Calculated properties

formula, space group, system, method, remark, ionization potential (IP) [eV], observed
monoclinic zirconium oxide (ZrO₂), "C2/m, #12", "(010) facet, 7.4 Å thick layer", r2SCAN+D3(BJ)-ATM, -, 6.4, -
RhAsS, P213, "(001) surface, 14.4 Å film", r2SCAN meta-GGA, -, 5.2, -
rhombohedral GeBi₂S₄, "R3̄m, #166", "atomically thin sheet, 2-layer", DFT-LDA, -, 6.4, -
orthorhombic barium magnesium sulfide (BaMgS₂), "Pnma, #62", "(100) facet, 10.7 Å thick layer", HISS+SOC, -, 6.1, -
InSiTeS₂, -, atomically thin sheet, HSE06 hybrid DFT, -, 6.4, -
rhombohedral rubidium lithium indium chloride (RbLi₂InCl₆), "R3̄, #148", "(112̄0) facet, 12.7 Å thick layer", r2SCAN+rVV10, -, 7.6, -
monoclinic indium gallium phosphide (In₅GaP₆), "C2, #5", "(100) facet, 12.3 Å thick layer", r2SCAN meta-GGA, -, 5.4, -
Na5Cl4Br, C2/m, "(110) surface, 7.6 Å film", DFT (PBEsol), -, 6.4, -
SnZnGe2O6, C2/c, "(001) surface, 10.6 Å film", DFT (PBEsol), -, 5.9, -
tetragonal indium antimonide (InSb), "P4₂/mnm, #136", "(101) facet, 12.0 Å thick layer", GAM, -, 4.6, InSb (F-43m): ionisation energy = 4.8 eV (photoemission threshold)
tetragonal yttrium scandium indium nitride (YSc₂In₂N₅), "I4/mmm, #139", "(110) facet, 4.6 Å thick layer", DFT (PBEsol), -, 3.6, -
cubic Cs₂PoI₆(111) surface, "Fm3̄m, #225", 20.3 Å thick layer, GAM, -, 5.7, -
monoclinic potassium aluminum niobium oxide (KAl₂NbO₆), "C2/c, #15", "(001) facet, 11.3 Å thick layer", HSE06 hybrid DFT, -, 6.8, -
TaOI2, C2/m, "sheet, 1 layer", DFT-LDA, -, 5.2, -
SbSeCl, -, "N(Se) in a sheet, site fraction 1/10", HISS, doubtful, 6.7, -
rhombohedral Li-Sr-Bi compound Li₄SrBi₂(101̄0) surface, "R3̄m, #166", 6.9 Å thick layer, rev-vdW-DF2, -, 3.3, -